Computed values

compound; symmetry; case; theory; result
Zr2TaC2N(11-20) surface; P3m1, trigonal; 8.1 Å film; DFT-PBEsol; surface energy 3.18 J/m²
Pb8Se3Te5; P2/m; neutral Pb vacancy (site 3 of 5), 32-atom cell; DFT-HSE06; "theoretical widest gap near the Fermi level 1.076 eV; theoretical gap between filled and empty levels 0.000 eV"